How well do first-principles methods describe spinel Yb2MnSe4?

Lattice constant a. Measurements give 11.42 Å (spinel). Calculations give 11.26 Å with DFT (PBEsol).